{"compound": "LuAuO2", "space_group": "R-3m", "method": "DFT (r2SCAN)", "ρ_calc [g/cm3]": 10.64, "ΔE vs. competing phases [meV atom⁻¹]": 56}
{"compound": "silver indium vanadium sulfide (AgIn2VS4)", "space_group": "Fddd", "system": "non-spin-polarized", "method": "r2SCAN+rVV10", "ρ_calc [g/cm3]": 4.32, "cohesive energy per atom [eV per atom]": 3.78}
{"compound": "Ti6Ni8Be15", "space_group": "Fm-3m", "method": "DFT (r2SCAN)", "ρ_calc [g/cm3]": 5.00, "ΔE vs. competing phases [meV atom⁻¹]": 7, "cohesive energy per atom [eV per atom]": 4.63, "total DOS at the Fermi energy [per eV per atom]": 0.56}
{"compound": "PbScF5", "space_group": "P4/nmm", "method": "r2SCAN+rVV10", "ρ_calc [g/cm3]": 6.31, "ΔE vs. competing phases [meV atom⁻¹]": 44, "cohesive energy per atom [eV per atom]": 5.21}
{"compound": "Au-Cd compound AuCd", "space_group": "P6/mmm", "method": "DFT (r2SCAN)", "ρ_calc [g/cm3]": 11.61, "ΔE vs. competing phases [meV atom⁻¹]": 48, "cohesive energy per atom [eV per atom]": 2.41, "total DOS at the Fermi energy [per eV per atom]": 0.35, "lab value": "AuCd (trigonal, P31m): density 14.02 g/cm³ (298 K, X-ray density, X-ray diffraction)"}
{"compound": "manganese iron carbide (MnFeC)", "space_group": "P2/m", "method": "DFT (r2SCAN)", "ρ_calc [g/cm3]": 6.89, "ΔE vs. competing phases [meV atom⁻¹]": 83, "cohesive energy per atom [eV per atom]": 5.13, "total DOS at the Fermi energy [per eV per atom]": 0.43}
{"compound": "vanadium aluminum boride (VAlB)", "space_group": "Cmcm", "method": "DFT-PBE", "ρ_calc [g/cm3]": 4.46, "ΔE vs. competing phases [meV atom⁻¹]": 43, "cohesive energy per atom [eV per atom]": 5.56, "total DOS at the Fermi energy [per eV per atom]": 0.64}
{"compound": "barium thorium sulfide (BaThS6)", "space_group": "Pm-3", "method": "DFT (r2SCAN)", "ρ_calc [g/cm3]": 5.19, "ΔE vs. competing phases [meV atom⁻¹]": 40, "cohesive energy per atom [eV per atom]": 4.70}
{"compound": "calcium rhodium oxide (Ca2Rh3O8)", "space_group": "R-3m", "method": "DFT (r2SCAN)", "ρ_calc [g/cm3]": 5.19, "ΔE vs. competing phases [meV atom⁻¹]": 34, "cohesive energy per atom [eV per atom]": 4.99, "total DOS at the Fermi energy [per eV per atom]": 0.26}
{"compound": "Cl1 Eu1 F1", "space_group": "P-62m", "method": "DFT (r2SCAN)", "ρ_calc [g/cm3]": 6.01, "ΔE vs. competing phases [meV atom⁻¹]": 107, "cohesive energy per atom [eV per atom]": 4.85}
{"compound": "La-Ir compound LaIr3", "space_group": "R-3m", "method": "DFT (r2SCAN)", "ρ_calc [g/cm3]": 16.02, "ΔE vs. competing phases [meV atom⁻¹]": 4, "cohesive energy per atom [eV per atom]": 6.91, "total DOS at the Fermi energy [per eV per atom]": 0.81}
{"compound": "thallium copper oxide (TlCuO)", "space_group": "I4/mmm", "method": "DFT (r2SCAN)", "ρ_calc [g/cm3]": 8.35, "ΔE vs. competing phases [meV atom⁻¹]": 39, "cohesive energy per atom [eV per atom]": 3.50}
{"compound": "Gd4Cu2S7", "space_group": "C2/m", "method": "DFT-PBE", "ρ_calc [g/cm3]": 5.75, "ΔE vs. competing phases [meV atom⁻¹]": 48, "cohesive energy per atom [eV per atom]": 4.95}
{"compound": "manganese vanadium oxide (MnV2O5)", "space_group": "Cmcm", "method": "r2SCAN+U", "ρ_calc [g/cm3]": 3.73, "ΔE vs. competing phases [meV atom⁻¹]": 15}
{"compound": "Ba-Pt-Sn compound BaPtSn3", "space_group": "I4mm", "method": "DFT (r2SCAN)", "ρ_calc [g/cm3]": 8.42, "ΔE vs. competing phases [meV atom⁻¹]": -74, "cohesive energy per atom [eV per atom]": 4.23, "total DOS at the Fermi energy [per eV per atom]": 0.34}
{"compound": "strontium bismuth oxide (SrBiO3)", "space_group": "R-3", "method": "r2SCAN+U", "ρ_calc [g/cm3]": 7.30, "ΔE vs. competing phases [meV atom⁻¹]": 22}
{"compound": "F2 I2 Ti1", "space_group": "R3", "method": "r2SCAN+rVV10", "ρ_calc [g/cm3]": 4.17, "ΔE vs. competing phases [meV atom⁻¹]": -23, "cohesive energy per atom [eV per atom]": 4.19}
{"compound": "lithium molybdenum technetium oxide (Li2MoTcO6)", "space_group": "R3", "method": "r2SCAN+U", "ρ_calc [g/cm3]": 5.03, "ΔE vs. competing phases [meV atom⁻¹]": 73}
{"compound": "beryllium phosphide (Be3P2)", "space_group": "I4_1/acd", "method": "r2SCAN+rVV10", "ρ_calc [g/cm3]": 2.25, "ΔE vs. competing phases [meV atom⁻¹]": -90, "cohesive energy per atom [eV per atom]": 4.08, "lab value": "density 2.23 g/cm³ (tetragonal)"}
{"compound": "NbPtSn", "space_group": "F-43m", "method": "DFT-PBE", "ρ_calc [g/cm3]": 10.76, "ΔE vs. competing phases [meV atom⁻¹]": 140, "cohesive energy per atom [eV per atom]": 5.56, "total DOS at the Fermi energy [per eV per atom]": 1.12}
{"compound": "Tl2HgSnSe4", "space_group": "I-42m", "method": "DFT (r2SCAN)", "ρ_calc [g/cm3]": 7.47, "ΔE vs. competing phases [meV atom⁻¹]": -9, "cohesive energy per atom [eV per atom]": 2.69, "lab value": "density 7.7871 g/cm³ (tetragonal, X-ray density)"}
{"compound": "HfS2", "space_group": "P63/mmc", "method": "r2SCAN+D4", "ρ_calc [g/cm3]": 5.92, "ΔE vs. competing phases [meV atom⁻¹]": 244, "lab value": "HfS2 (P-3m1): density 6.18 g/cm³ (pycnometry)"}
{"compound": "Rb-Pt-Tl-In compound Rb3Pt4Tl2In", "space_group": "Cmmm", "method": "DFT (r2SCAN)", "ρ_calc [g/cm3]": 8.85, "cohesive energy per atom [eV per atom]": 3.39, "total DOS at the Fermi energy [per eV per atom]": 0.29}
{"compound": "YRhTe", "space_group": "F-43m", "method": "r2SCAN+rVV10", "ρ_calc [g/cm3]": 7.81, "ΔE vs. competing phases [meV atom⁻¹]": -51, "cohesive energy per atom [eV per atom]": 5.47}